Calculated properties

AlBiO3 [C2/m] / AM05 / volume per atom: 12.2 Å³ per atom
delafossite YCuO2 [R-3m], (10-10) in-plane biaxial strain of +1.2% / HSE06 / strain perpendicular to the (10-10) plane: -0.945 %
SrAu2In2 [P4/nmm] / MACE-MPA-0 (machine-learned potential) / formation energy per atom: -0.53 eV/atom
Mo2RhCo [P4/mmm] / MACE-MPA-0 (machine-learned potential) / formation energy per atom: -0.04 eV/atom
rock salt gallium(III) arsenide [Fm-3m] / SG4 / formation energy per atom: -0.06 eV/atom [experimental value: GaAs (F-43m): formation enthalpy -71 kJ/mol, or -0.368 eV/atom (298 K)]
Ga7N3As3Sb [Imm2], uniaxially strained by +1% along [100] / PET-MAD-S 1.6 (machine-learned potential) / strain energy per atom: 0.592 meV per atom / axial stress under uniaxial loading (tensile positive): 1.129 GPa
Ba4CuAuSi6 [Fmm2] / AM05 / DOS within ~0.4 eV of E_F: 0.375 states/eV per atom
Ba8Sn3GeP8 [P1] / vdW-DF / theoretical lowest direct bandgap: 0.597 eV